First-principles data

compound, symmetry, functional, result
Sc2SeS2, Immm, HSE06 hybrid DFT, theoretical E_g^dir 2.58 eV; theoretical band gap with SOC 2.08 eV
Cu2HgSnTe2S2, "Fmm2, orthorhombic", r²SCAN+rVV10, real part of the dielectric constant at a wavelength of 633 nm 9.3; imaginary part of the dielectric function at 633 nm 6.0